1. missing oxygen atom in amorphous Ga-Zn oxide with an Ga-to-Zn atomic ratio of 2:1, number of atoms: 168, sample index: 2: DD-PBE0 (remark: a learned potential made the glass; not checked against measurements) long-range migration barrier from the deepest site (charge +2) 1.83 eV
2. missing oxygen atom in amorphous Ga-Zn oxide with an Ga-to-Zn atomic ratio of 1:2, number of atoms: 156, sample index: 7: HISS (remark: a learned potential made the glass; not checked against measurements; corrected for the glass's own relaxation) long-range migration barrier from the deepest site (charge +2) 1.69 eV
3. H_i in a-In-Ga-Zn-O (In:Ga:Zn = 1:1:4), number of atoms: 156, sample index: 5: DD-PBE0 (remark: a learned potential made the glass; the activation energy is too high, to judge by measurements) long-range migration barrier from the deepest site (charge +1) 1.49 eV
4. interstitial H in amorphous In-Ga oxide (In:Ga = 1:5), 180-atom sample no. 6: DD-PBE0 (remark: a learned potential made the glass; the activation energy is too high, to judge by measurements) long-range migration barrier from the deepest site (charge +1) 1.65 eV
5. oxygen vacancy in amorphous In–Ga–Zn–O (In:Ga:Zn = 2:1:1), sample-averaged value: HSE06 (remark: a learned potential made the glass; not checked against measurements) long-range migration barrier from the deepest site (charge +2) 1.31 eV
6. oxygen vacancy in amorphous In–Ga–Zn–O (In:Ga:Zn = 2:1:2), number of atoms: 161, sample index: 7: HSE06 (relaxed in HSE06) (remark: a learned potential made the glass; not checked against measurements; the highest saddle's energy is only estimated) long-range migration barrier from the deepest site (charge +2) 1.26 eV
7. interstitial H in amorphous In-Ga oxide (In:Ga = 3:1), 180-atom sample no. 3: r²SCAN (remark: a learned potential made the glass; the activation energy is too high, to judge by measurements) long-range migration barrier from the deepest site (charge +1) 1.22 eV
8. H at an interstitial site in amorphous Ga-Zn oxide (Ga:Zn = 1:1 at. ratio), number of atoms: 162, sample index: 3: HSE06 (relaxed in HSE06) (remark: a learned potential made the glass; the activation energy is too high, to judge by measurements; the highest saddle's energy is only estimated) long-range migration barrier from the deepest site (charge +1) 1.41 eV